DFT results

Cu2GeS2Se (010) (space group Imm2), d_slab = 5.6 Å
functional: DFT-LDA
ionization energy: 5.07 eV

MgHg2ZnS4 (space group R3m), (11-20) surface, 10.1 Å film
functional: HSE
ionization energy: 6.40 eV

Sr2RuH6 (110) (space group Fm-3m), d_slab = 10.6 Å
functional: r²SCAN
ionization energy: 3.98 eV

TlGaO2 (space group Ima2), (010) surface, 4.0 Å film
functional: r²SCAN
ionization energy: 5.63 eV

PrAlH6 (space group R-3m), (11-20) surface, 9.4 Å film
functional: HSE03
ionization energy: 6.12 eV

AgBS2, (001) film, about 9 Å thick (on the ordered crystal's own axes), with Se for the outermost S
functional: HSE
ionization energy: 6.57 eV

YbOBr (space group P4/nmm), sheet, 2 layers
functional: optB86b-vdW
remark: 4f levels left out
ionization energy: 7.28 eV

ordered Mg0.5Hg0.5I, (11-20) thin film, ~8 Å thick, indexed on the ordered crystal's axes, outermost I replaced by Cl
functional: rVV10
ionization energy: 5.37 eV

Sr2CN2F2 (11-20) (space group P-3m1), d_slab = 6.0 Å
functional: optB88-vdW
ionization energy: 3.98 eV

AgZnGaTe3 (space group Cm), (010) surface, 4.3 Å film
functional: AM05
ionization energy: 5.01 eV

PbSnSSe (10-10) (space group R-3m), d_slab = 3.6 Å
functional: WC
ionization energy: 4.51 eV

BaTeS3 (space group Pnma), (001) surface, 22.0 Å film
functional: HISS
ionization energy: 5.65 eV